## HfO2 on In3GaZn2O8 (both amorphous), model's 2 O atoms bonded to three Zn and one In in the amorphous In3GaZn2O8 in a stack
PBEsol on HSE06 geometries results
remark: atoms' shifts narrowly missed their lab check; one small model of the interface
mean initial-state O 1s BE shift vs. the mean line inside the a-In3GaZn2O8: 0.48 eV
minimum initial-state ΔBE(O 1s) vs. mean line in the a-In3GaZn2O8 interior: 0.40 eV
highest initial-state contribution to the oxygen 1s binding-energy shift relative to the mean line inside the a-In3GaZn2O8: 0.55 eV

## Cl-atom loss on electron ionization of gaseous WCl2Br (products: WClBr⁺ + Cl + 2 e⁻)
ωB97M-V//ωB97X-D3(BJ) results
remark: not checked against measurements
thermodynamic threshold (T = 0 K): 12.43 eV

## TiN(111), with a full layer of O in the places of the next N, and H on one O in three, butylphosphonic acid adsorbed, 0.93 nm² cell
transition-state theory on r²SCAN+rVV10 results
remark: not checked against measurements
Arrhenius activation energy for molecular desorption (250 °C): 1.61 eV
base-10 logarithm of the Arrhenius A factor for non-dissociative desorption in s⁻¹ at 250 °C: 19.8
log10 of the molecular desorption rate constant in s⁻¹ at 150 °C: 0.6
log10 of the molecular desorption rate constant in s⁻¹ at 250 °C: 4.3
log10 of the molecular desorption rate constant in s⁻¹ at 350 °C: 6.8
log10 of the molecular desorption rate constant in s⁻¹ at 450 °C: 8.5

## InGaZnO4 (amorphous, bare surface), F atom (bonded to W, and to Ga of the surface) of intact adsorbed WF6, areal coverage of 0.86 per square nanometer
PBEsol ΔSCF on r²SCAN+rVV10 geometries results
remark: not checked against measurements; one small patch, and a learned potential made the glass; partly dissociated, with a bond stretched by over 18%; a bond of the surface opens
F 1s CLS vs. W-bonded F in gas-phase WF6: -1.87 eV